[Ce(C₁₀H₁₃N₂O₈)(H₂O)₂] species in an aqueous medium, distorted dodecahedral, doublet, ligand bound by 2 amine N and 4 carboxyl O, protonated at carboxyl O; ligand, in any protonation state: ethylenediaminetetraacetate by B3LYP-D4/C-PCM with no outer waters => shortest Ce–O bond distance to the ligand's carboxyl O 2.411 angstrom, largest distance from Ce to a coordinated carboxyl O atom 2.630 angstrom, shortest interatomic distance from Ce to the ligand's amine N 2.732 angstrom, longest Ce–N(amine) distance of the ligand 2.790 angstrom, length of the Ce–O(aqua) bond 2.629 angstrom